First-principles data

| formula | symmetry | method | result | experiment |
|---|---|---|---|---|
| rhombohedral potassium metaniobate | R3m, no. 160 | DFT (r2SCAN) | density 4.60 g/cm³; energy above competing phases -150 meV/atom | KNbO3 (Amm2): density = 4.59 g/cm³ (298 K) |
| orthorhombic KBa<sub>2</sub>Ta<sub>3</sub>O<sub>10</sub> | Amm2, no. 38 | r2SCAN+rVV10 | density 7.03 g/cm³; energy above competing phases 40 meV/atom; cohesive energy 6.89 eV/atom | - |
| NaPbLaF6 | P3 | r2SCAN+rVV10 | density 6.27 g/cm³; energy above competing phases -5 meV/atom; cohesive energy 5.09 eV/atom | - |
| monoclinic BaCuGa<sub>3</sub>N<sub>4</sub> | Cm, no. 8 | DFT (r2SCAN) | density 6.65 g/cm³; energy above competing phases 209 meV/atom; cohesive energy 4.12 eV/atom | - |